compound, space group, method, remark, result
CeEuCoH6, F-43m, r2SCAN, -, mean Ce Bader volume 20.2 Å³; mean Eu Bader volume 18.4 Å³; mean Co Bader volume 10.9 Å³; mean H Bader volume 7.6 Å³
Mg6CrVO8, P4/mmm, r2SCAN+U, -, d_NN(Mg–O) 2.08 Å; d_NN(Cr–O) 2.13 Å; d_NN(V–O) 2.13 Å
Zr4Cu3Au, Pmm2, r2SCAN, elastically unstable, mass per unit volume 8.59 g/cm3
La2AgAuGe2, P-6m2, r2SCAN, -, density of states at the Fermi energy including spin-orbit interaction 0.18 per eV per atom
Ca2AgAl4Si3, P-4m2, r2SCAN, -, product of resistivity and electron mean free path along the least favourable axis 58.6 ×10⁻¹⁶ Ω m²
BaCaAu2Sn2, P-3m1, r2SCAN, -, CIELAB lightness L* 77; a* (CIELAB colour) -6; CIE b* 3; C* 6
Zr4Ni2Al5, P2/m, r2SCAN, -, formation energy from the elements -0.5 eV/atom
Sr4Nb2O9, P-1, r2SCAN, -, m_e* along b 0.54 m₀; electron effective mass perpendicular to the bc plane 3.5 m₀
C11H12N2O2, P-1, HSE06, -, theoretical band gap 4.4 eV
PtSeO3, C2/m, r2SCAN+rVV10 shifted to the HSE06 gap, -, theoretical excess of the optical onset over the energy gap 0.79 eV; direct absorption edge (α = 10 μm⁻¹) 3.52 eV; direct contribution to the absorption coefficient at 589 nm 0.00 per μm; η_max of an ideal 0.5 μm thick solar cell (direct transitions only) 5.3 %
Ce2Zn6Ge3, P-62m, r2SCAN, -, solar absorptance at zero transmittance 44 %; daylight transmission at 10 nm thickness 13 %; ⟨ε_2^inter⟩ (800–2500 nm) 25
ZnSc2S4, Pnma, r2SCAN, -, electron effective mass for density of states calculations 2.7 m₀; 300 K effective density of conduction-band states N_C 1.1e+20 cm⁻³; energy separation to the next conduction band 0.00 eV; hole effective mass m_h* 0.64 m₀; DOS effective mass m*_DOS (holes) 0.77 m₀; effective density of states in the valence band at 300 K 1.7e+19 cm⁻³
Co2AlSi, P4/mmm, r2SCAN, -, product of resistivity and electron mean free path along the least favourable axis 12.0 ×10⁻¹⁶ Ω m²; spin polarisation of the current 58 %
SrMg4Si2, P42/mnm, r2SCAN, -, product of resistivity and electron mean free path along the least favourable axis 31.7 ×10⁻¹⁶ Ω m²
Na2Rh2US6, C2/m, r2SCAN shifted to the HSE06 gap, -, theoretical excess of the optical onset over the energy gap 0.07 eV; direct absorption edge (α = 10 μm⁻¹) 2.37 eV; direct contribution to the absorption coefficient at 589 nm 2.4 per μm; η_max of an ideal 0.5 μm thick solar cell (direct transitions only) 24.5 %
KAc(SeO3)2, R-3, r2SCAN + spin-orbit coupling, -, valence-band spin-splitting energy 0.00 meV; valence-band spin-splitting strength α_v 0.00 eV Å; spin-splitting energy ΔE (CB) 0.00 meV; k-linear conduction-band spin-splitting coefficient 0.00 eV Å
Ca2Y, P-3m1, r2SCAN, -, "Drude plasma energy ħΩ_p 2.25 eV; square root of the mean-square Fermi velocity 2.47 ×10⁵ m/s; ρ_0 × λ 26.3 ×10⁻¹⁶ Ω m²; ħω_p,min 2.22 eV; highest plasma frequency ω_p in any direction 2.31 eV; ρ_0λ along the best axis 21.5 ×10⁻¹⁶ Ω m²"
Rb3Ce3HfS8, R-3m, r2SCAN+rVV10 shifted to the HSE06 gap, -, long-wavelength index of refraction 2.03; ion-clamped dielectric constant 4.10; refractive index at a wavelength of 589 nm 2.09; birefringence Δn at long wavelengths 0.133; birefringence at 589 nm 0.161; direct absorption edge (α = 1 μm⁻¹) 2.77 eV
Rb2AuSbBr6, P1, r2SCAN+rVV10, -, convex hull distance ΔE_hull 62 meV per atom; atomization energy per atom 2.80 eV/atom; mass per unit volume 4.58 g/cm3; formation energy per atom including spin-orbit coupling -1.067 eV/atom
Na2CuNiF6, P21/c, r2SCAN+U, -, electron effective mass for density of states calculations 17 m₀; 300 K effective density of conduction-band states N_C 1.8e+21 cm⁻³; separation between the lowest conduction band and the next one of the same spin 2.55 eV; hole effective mass m_h* 20 m₀; DOS effective mass m*_DOS (holes) 11 m₀; effective density of states in the valence band at 300 K 9.3e+20 cm⁻³
HfZrNb2Ge2, I4mm, r2SCAN, -, avg. Bader charge (Hf) 1.37 e; avg. Bader charge (Zr) 1.38 e; avg. Bader charge (Nb) 0.37 e; avg. Bader charge (Ge) -1.75 e
C16H13NO5, P-1, r2SCAN+rVV10, -, effective mass of electrons in the [1−11] direction 2.2 m₀; electron effective mass m_e* at 16° to [11−1] 7.9 m₀; electron effective mass m_e* at 19° to [011] 27 m₀
HfZrFeRh, F-43m, r2SCAN, -, real relative permittivity (n² − k²) at 633 nm 4.0; imaginary part of the dielectric constant at a wavelength of 633 nm 19
Mg6NiIn3, Pnnm, r2SCAN, -, unscreened Drude plasma energy 4.80 eV; unscreened plasma energy (minimum over polarisation directions) 4.26 eV; lowest plasmon energy ħω_pl 11.59 eV; negative of the ratio of the real to the imaginary part of the permittivity at 633 nm 0.85; solar absorptance at zero transmittance 22 %; daylight transmission at 10 nm thickness 16 %
Na3Y3HfSe8, R-3m, r2SCAN+rVV10, -, mean Na Bader volume 9.4 Å³; mean Y Bader volume 15.0 Å³; mean Hf Bader volume 13.4 Å³; mean Se Bader volume 37.8 Å³
LuB2C, Pbam, r2SCAN, -, avg. Bader charge (Lu) 1.75 e; avg. Bader charge (B) 0.39 e; avg. Bader charge (C) -2.52 e
C14H12N2S4, P21/c, r2SCAN+rVV10, -, "hole effective mass at 9° from [10−1] 13 m₀; m*_h,b 18 m₀; hole effective mass at 19° from [101] 20 m₀"
Zn3Sb4O6F6, I-43m, r2SCAN, -, fluorine electric field gradient (V_zz) 8.02 ×10²¹ V/m²; EFG asymmetry parameter η at the F site 0.00
orthorhombic-I zirconium oxide, Pbca, r2SCAN, -, C44 70.7 GPa; C55 130 GPa; C66 99.3 GPa
SrAg5Te4, Immm, r2SCAN+rVV10, -, avg. Bader charge (Ag) 0.16 e; avg. Bader charge (Sr) 1.45 e; avg. Bader charge (Te) -0.56 e
LaYRuPd, F-43m, r2SCAN, -, CIELAB lightness L* 77; a* (CIELAB colour) 2; CIE b* 4; C* 5
PbMnCl6, C2/c, r2SCAN+U+rVV10, -, d_NN(Mn–Cl) 2.28 Å; d_NN(Pb–Cl) 2.87 Å